Crystal & Case & Method & Mean bond length ⟨d(Al–C)⟩ [angstrom] & Shortest intermolecular H···H distance [angstrom] & Shortest intermolecular C···H distance [angstrom] & Shortest intermolecular C···C distance [angstrom] \\
\hline
solid Al(CNtBu)(tBu)3 & molecular solid, P21/c, 8 f.u. per primitive cell & rev-vdW-DF2 & 2.051 & 2.19 & 2.84 & 3.68 \\